DFT results

Crystal	Symmetry	Method	Bulk modulus B0 [GPa]	observed
HfZr3O	Pm-3m, no. 221	r²SCAN	135	-
Y3Pd2Au3	P4/mmm, no. 123	r2SCAN+rVV10	110	-
TiO2(B)	C2/m	r²SCAN	199	TiO2 (tetragonal): bulk modulus = 206 GPa (293 K, polycrystal average from single-crystal data)
TaW4	R-3m	r²SCAN	297	-
Er4HgS2	Cmcm, no. 63	r²SCAN	85	-
RbBa2Bi2O7	I4mm, no. 107	r²SCAN	93	-
Sr(SCN)2	C2/c, no. 15	r2SCAN+rVV10	30	-
Li4Ca3P4	Immm, no. 71	r²SCAN	54	-
BiGa2Te4	P4/nnc, no. 126	r2SCAN+rVV10	22	-
LaIr2Al2	P4/nmm	r²SCAN	139	-
K2NiF4-type Sr2FeO4	-	r²SCAN	125	-
SrAl4O7	Pnma, no. 62	r²SCAN	35	-
MnCrTi(PO4)3	R3c, no. 161	r2SCAN+U	147	-
Cd2TeS	P-4m2, no. 115	r2SCAN+rVV10	51	-
Nb2Al	P42/mnm	r²SCAN	167	-
Sr3GaN3	P6_3/m, no. 176	r2SCAN+rVV10	71	-